4H-SiC [P63mc], Sc on Si's site next to interstitial O, 4H polytype, charge 0, spin 1/2, on the quasi-cubic site of Si, about Cs symmetry, nucleus: C with 1 O at 1.36 Å, 2 Si at 1.83 Å and 1 Sc at 2.42 Å, with the most spin by r2SCAN on HSE06 geometries (remark: in a test radical the isotropic part was over 25% off the all-electron value) -> A_iso(¹³C) 118 MHz, ¹³C anisotropic hyperfine parameter b (A∥ = a + 2b) 63.0 MHz
InGaZnO₄ (amorphous), reaction Zn-O + CH3OH → Zn-OCH3 + H-O of one molecule with one Zn-O bond, typical 1.99 Å Zn–O bond, attacked Zn bonded to 5 O, leaving O to 3 Zn and 1 Ga at angles 101°, 105°, 132° to the bond, in the product by r2SCAN+rVV10 (remark: a learned potential made the glass; other bonds change too) -> Zn(attacked)–O(leaving) distance 3.89 angstrom, distance of the molecule's oxygen atom from the attacked zinc atom 1.93 angstrom, O–H distance (O from the molecule, H the transferred atom) 2.61 angstrom, distance between the leaving-group oxygen and the transferring hydrogen 0.98 angstrom